Computed values

With PBEsol, we obtain for the (001) face of Ca$_4$PdIn intermetallic in C2/c (11.2 Å film) an electronic density of states near the Fermi level (within about 0.2 eV) of 0.658 states/eV per atom.
With HSE06, we obtain for Sb substituting for Be in wurtzite BeO in P63mc (1 in 24) (remark: doubtful: it includes the strain energy of another functional's geometry) a ΔE$_{sub}$ of 12.24 eV.
With HSE06, we obtain for barium calcium silicide (Ba$_5$CaSi$_{12}$) in C2/m (far pair) (remark: doubtful: it includes the strain energy of another functional's geometry) a pair association energy (negative favors association) of -0.030 eV.
As measured, CaO (Fm-3m) has a mean surface energy of 1.31 J/m² (298 K, surface enthalpy). Calculations on the (0001) face of CaO (quicklime) in P6$_3$/mmc (9.5 Å film) with PBEsol yield a surface energy of 0.65 J m⁻².
With r2SCAN, we obtain for In$_{Zr}$ in ZrTe (zirconium monotelluride) in P$\bar{6}$m2 (1 in 18) an electronic density of states near the Fermi level (within about 0.4 eV) of 0.314 states/eV per atom.
With r2SCAN, we obtain for the (010) surface of BaIrO5 in P-1 (11.6 Å film) a work function of 5.13 eV.
Calculations on a 2D slab of InS$_2$SbSe in P2$_1$/m (2 layers) with TM yield an E$_{vac}$ − E$_{CBM}$ of 4.19 eV.
Calculations on PtAgO2 in C2/m with HISS yield a theoretical E$_g$ (direct) of 2.516 eV.
With r2SCAN, we obtain for Lu substituting for Ti in Ba2TiO4 in P21/c (1 in 4) a unit cell dimension a of 6.199 Å, a unit cell dimension b of 7.762 Å, a lattice constant c of 12.02 Å, an average distance from the dopant site to its 4 nearest neighbors of 2.061 Å and a ΔV$_{atom}$/V$_{atom}$ of 3.204 %.
Calculations on titanium chromium nitride (Ti$_4$CrN$_4$) in I4/m with HSE03 yield an electronic density of states near the Fermi level (within about 0.4 eV) of 0.377 states/eV per atom, a spin polarization around the Fermi energy of -19.54 % and a largest local spin magnetic moment μ$_{spin}$ of 2.520 μ_B.
With HSE06, we obtain for O$_8$SiTi$_3$ in P3m1 (remark: doubtful: the cell and its end members may not have kept one structure) a mixing energy relative to SiO$_2$ and TiO$_2$ in the P63/mmc structure of 12.45 meV/atom.
Calculations on neutral P$_{Al}$ (site 2 of 2) in Al$_2$Ga$_6$P$_5$Sb$_3$ in R3m (48-atom cell, from the pure elements) with PET-OMAD-S (machine-learned potential) yield an energy of formation of 1.27 eV.
With r2SCAN, we obtain for the (001) surface of SnN2 in Pa-3 (12.7 Å film) an E$_{vac}$ − E$_{CBM}$ of 3.72 eV.
With r2SCAN, we obtain for the (100) surface of Zr4PtCu in I422 (6.6 Å film) an electronic density of states near the Fermi level (within about 0.2 eV) of 1.125 states/eV per atom.
With r2SCAN, we obtain for neutral S$_{Te}$ in a sheet of Ga$_2$STe (32-atom cell) (remark: doubtful) an E$_{vac}$ − E$_{CBM}$ of 4.16 eV.
With LDA, we obtain for the (110) face of cubic AuBiCa (14.5 Å film) a theoretical band gap of 0.00 eV.